Simulation summary

r2SCAN with HSE06 band edges run on SrMgSbF (space group P4/nmm), interstitial H, in the growth that favours it most finished: defect formation enthalpy with the Fermi energy at midgap = 1.54 eV
r2SCAN with HSE06 band edges run on Zn₄SeS₃ (space group R3m), N_S, lattice site 3a (0 0 0.56), growth environment most favourable for its incorporation finished: defect formation enthalpy with the Fermi energy at midgap = 1.41 eV
r2SCAN with HSE06 band edges run on Ta₄Na₂O₁₁ (space group R3̄c), Gd_Na, at the allowed chemical potentials that minimize its formation energy (remark: further charges may be stable) finished: defect formation enthalpy with the Fermi energy at midgap = -2.84 eV
r2SCAN+rVV10 with HSE06 band edges run on MoS₂ (space group P6₃/mmc), Nb_Mo, at the allowed chemical potentials that minimize its formation energy (remark: further charges may be stable; The perfect crystal gains by a distortion that a defect or a carrier set off in another calculation, so it is probably unstable at 0 K, and these numbers are for the undistorted form) finished: defect formation enthalpy with the Fermi energy at midgap = -0.01 eV
r2SCAN+rVV10 with HSE06 band edges run on GaPoBr (space group P2₁/c), Nd_Ga, at the allowed chemical potentials that minimize its formation energy finished: defect formation enthalpy with the Fermi energy at midgap = 2.04 eV
r2SCAN with HSE06 band edges run on YScO3 (space group P63cm), Zr on Sc's site, in the growth that favours it most finished: defect formation enthalpy with the Fermi energy at midgap = -1.32 eV
r2SCAN with HSE06 band edges run on Dy2ZnS4 (space group Pnma), S on Zn's site, in the growth that favours it most finished: defect formation enthalpy with the Fermi energy at midgap = 1.09 eV
r2SCAN with HSE06 band edges run on Al₆NaRb₂F₂₁ (space group C2), V_F, Wyckoff 4c, x = 0.14, y = 0.72, z = 0.12, in the chemical potential limit that most favors the defect (remark: By its imaginary polar vibration the perfect crystal would distort at 0 K, and these numbers are for the undistorted form) finished: defect formation enthalpy with the Fermi energy at midgap = -0.67 eV
r2SCAN with HSE06 band edges run on TiBa₄N₄ (space group P1̄), Nᵢ, μ_i fixed by the host's decomposition phases finished: defect formation enthalpy with the Fermi energy at midgap = 0.72 eV
r2SCAN with HSE06 band edges run on SnCd₂SiP₄ (space group I4̄), Si_Sn, at the allowed chemical potentials that minimize its formation energy finished: defect formation enthalpy with the Fermi energy at midgap = 0.18 eV
r2SCAN+rVV10 with HSE06 band edges run on Ag2HgGeTeS3 (space group Cm), S vacancy, site 4b at 0.35 0.28 0.23, in the growth that favours it most (remark: further charges may be stable) finished: defect formation enthalpy with the Fermi energy at midgap = 1.25 eV
r2SCAN with HSE06 band edges run on Bi₂GeO₅ (space group Cmc2₁), Hᵢ, at the allowed chemical potentials that minimize its formation energy finished: defect formation enthalpy with the Fermi energy at midgap = 0.34 eV